Calculated properties

Calculations on the 96 O atoms in non-crystalline In–Ga–Zn oxide with [In]:[Ga]:[Zn] = 1:3:2 (defect-free quenched configuration #1) with LAK on r2SCAN geometries (remark: such values missed their lab check; a learned potential made the glass) yield an average magnitude of the ¹⁷O quadrupole coupling constant C_Q over all O atoms of 3.99 MHz, a mean absolute value of C_Q (e²qQ/h) for ¹⁷O at the 68 sites bound to 3 metal centres of 4.57 MHz and a mean absolute value of C_Q (e²qQ/h) for ¹⁷O at the 28 sites bound to 4 metal centres of 2.59 MHz.
Calculations on *CH3NHCH → *CH3NHC + *H over Mo(110) with optB88-vdW//rev-vdW-DF2 (remark: not checked against measurements) yield a Δ_rE for separately adsorbed species of -0.54 eV.
Calculations on N on O's site in amorphous In-Ga-Zn oxide (In:Ga:Zn = 5:1:6) (at an O site originally bonded to Ga at 1.83 Å, Zn at 1.90 Å, In at 2.20 Å) with HSE06 (relaxed in HSE06) (remark: a learned potential made the glass; not checked against measurements, and a related check on crystals missed; one site in one model) yield an E_CBM - E(0/+) of 0.05 eV, an E_CBM - E(-/0) of 0.01 eV, an E(-/+) - E_VBM of 2.07 eV, an E(0/+) - E_VBM of 2.05 eV and an E(-/0) - E_VBM of 2.09 eV.
Calculations on ZnO (P63mc) at a doping level of 2.6×10²¹ cm⁻³ (6.25% substitution of O by Br) (non-SOC calculation, ordered array of neutral impurities, host at its undoped r2SCAN lattice constants) with LAK on r2SCAN geometries (remark: the same calculation in HSE06 missed its lab check) yield a c-axis electron conductivity mass of the pristine host under equivalent rigid-band n-type doping of 0.567 m₀ and an optical effective mass perpendicular to the c axis (undoped host, rigid bands, same electron concentration) of 0.586 m₀.
Calculations on H_O in a-InGaZnO4 (cooling rate 270 K/ps) (+1 charge state, H–Ga and H–Zn bond lengths 1.64 and 1.86 Å, shortest H···O distance 2.52 Å) with r2SCAN (remark: a learned potential made the glass; this method's wavenumbers just missed their lab check) yield a highest hydrogen mode frequency, harmonic of 1645 cm⁻¹ and a q_Bader(H) of -0.48 e.
Calculations on a pair of neutral Na and As atoms in vacuum (lowest electronic state found, unrestricted calculation) with scalar-relativistic r2SCAN yield a net number of unpaired electrons at 0.5 Å of 0.00, a net number of unpaired electrons at 0.7 Å of 0.00, a net number of unpaired electrons at 0.8 Å of 0.00, a net number of unpaired electrons at 0.9 Å of 0.00, a net number of unpaired electrons at 1 Å of 0.00 and a net number of unpaired electrons at 1.1 Å of 0.00.
Calculations on an added Ni atom in a-SiCN:H (H content 39 at.%) (q = -1, average of the lowest-energy sites of the cells) with r2SCAN (remark: this method missed its lab check; the glass is a bond-switching model) yield a shortest interatomic distance from Ni of 1.75 angstrom.
With PBEsol, we obtain for the band of the Si-H stretch of SiH bonded to three Si (one mode per cell) at the reacting site after the step Si-H* + HfBr4 → Si-HfBr3* + HBr on H-terminated Si(100)-(2×1) (one H per dimer atom) (1.2 nm² per periodic cell) (remark: the product may have lower forms) an average bond length for the stretching mode of 1.506 angstrom.
Calculations on an O atom (in CH3O2S; bonded to S, and to W of the surface; one of 2 alike) of reacted MeSO3H (split into CH3O2S (on W) and OH (on W)) on clean W(110) (adsorption density 0.88 nm⁻²) with r2SCAN on r2SCAN+rVV10 geometries (remark: other products may be lower) yield a ground-state partial charge on O from Bader analysis of -1.28 e, a Bader atomic charge q(O) in the core-hole final state, hole charge counted of -0.80 e and a ΔN_Bader of the adsorbate (core-hole state minus ground state, overestimates charge transfer) of 0.65.
With LAK on r2SCAN geometries, we obtain for an O atom (bonded to 3 In at 2.06 to 2.15 Å) in amorphous In-Zn mixed oxide with a molar In-to-Zn ratio of 5:1 (defect-free quenched configuration #1) (remark: such values missed their lab check; a learned potential made the glass) a NQCC C_Q for ¹⁷O of 3.43 MHz.
Calculations on HCl/hydroxylated wz-ZnO(0001) with a bridging OH coverage of 5.6 nm⁻² (coverage 0.92 per nm², reacted: split into Cl (on Zn) and H (on O), 1 Cl-H bond opened) with r2SCAN+rVV10 (remark: the slab has an unscreened polarization field) yield a minimum Cl-Zn distance between adsorbate Cl and surface Zn of 2.50 angstrom, a minimum H-O distance between adsorbate H and surface O of 0.97 angstrom and a minimum H-bond length, surface O-H···Cl (H···acceptor distance) of 2.33 angstrom.
Calculations on KTaO3 with the perovskite structure ((001) film, -3% epitaxial strain, P4mm structure, pseudocubic cell with a ≤ b) with PBEsol (remark: not checked against measurements; functionals give different space groups; the soft mode is very sensitive to the pseudopotentials) yield an ionic polarisation using formal charges of 29.1 μC/cm².